Simulation summary

When bis(cyclopentadienyl)ruthenium adsorbed on amorphous SiO2 with 4.1 OH per nm² (1.45 nm² cell) is calculated with ωB97M-V//r2SCAN+rVV10 (remark: not checked against measurements; one patch of a glass that a learned potential made; the slab has a lower form), the molecular adsorption energy (negative if bound) is -1.06 eV.

When Mo(C6H6)2 adsorbed on a full inhibitor layer of acetylacetone (enol) (bound by Hacac → C5H7O2* + ½ H2; 3.4 per nm²) on bare TiN(100) (1.78 nm² cell) is calculated with r2SCAN+rVV10 (remark: not checked against measurements; a structure isn't fully relaxed; its electronic state is in doubt), the molecular adsorption energy (negative if bound) is -0.60 eV.

We ran rev-vdW-DF2//r2SCAN+rVV10 on tricarbonyl(trimethylenemethane)ruthenium adsorbed on a full inhibitor layer of butylphosphonic acid (bound by BuPO3H2 → PC4H10O3* + ½ H2; 5.4 per nm²) on clean Cu(111) surface (1.48 nm² cell) (remark: not checked against measurements) and found that its molecular adsorption energy (negative if bound) is -0.31 eV.

We ran r2SCAN+rVV10 on tris(dimethylamino)silane adsorbed on a full inhibitor layer of butanethiol (bound by BuSH → C4H9* + S* + ½ H2; 2.7 per nm²) on clean W(110) surface (1.48 nm² cell) (remark: not checked against measurements) and found that its molecular adsorption energy (negative if bound) is -0.87 eV.

We ran rev-vdW-DF2//r2SCAN+rVV10 on bis(ethylcyclopentadienyl)ruthenium adsorbed on a full inhibitor layer of isopropanol (bound by iPrOH → C3H7O* + ½ H2; 3.8 per nm²) on clean Ru(0001) surface (1.57 nm² cell) (remark: not checked against measurements) and found that its molecular adsorption energy (negative if bound) is -0.54 eV.

When pinacolborane adsorbed on amorphous Si3N4 film surface with NH2 and NH site densities of 4.3 and 4.3 nm⁻², respectively (1.16 nm² cell) is calculated with r2SCAN+rVV10 (remark: not checked against measurements; one patch of a glass that a learned potential made; the slab has a lower form), the molecular adsorption energy (negative if bound) is -0.94 eV.

We ran optB88-vdW//r2SCAN+rVV10 on H2 adsorbed on a full inhibitor layer of hexamethyldisilazane (bound by SiMe3(NHSiMe3) + H* → SiC3H9* + SiC3H11N; 2.7 per nm²) on amorphous Al2O3 with 7.2 OH/nm² (1.11 nm² cell) (remark: r2SCAN+rVV10 missed its lab check on layers' densities and losses; one patch of a glass that a learned potential made; the slab has a lower form) and found that its molecular adsorption energy (negative if bound) is -0.08 eV.

We ran HSE06-D3(BJ)//r2SCAN+rVV10 on butanal adsorbed on amorphous HfO2 with 6.7 OH/nm² (1.19 nm² cell) (remark: not checked against measurements; one patch of a glass that a learned potential made) and found that its molecular adsorption energy (negative if bound) is -1.23 eV.

When tricarbonyl(1,3-cyclohexadiene)ruthenium adsorbed on bare Mo(110) (1.12 nm² cell) is calculated with RPBE//r2SCAN+rVV10 (remark: not checked against measurements), the molecular adsorption energy (negative if bound) is -2.45 eV.

When (benzene)(1,3-cyclohexadiene)ruthenium adsorbed on clean Pt(111) surface (1.07 nm² cell) is calculated with RPBE//r2SCAN+rVV10 (remark: not checked against measurements; a lower, reacted state exists; its electronic state is in doubt), the molecular adsorption energy (negative if bound) is 0.35 eV.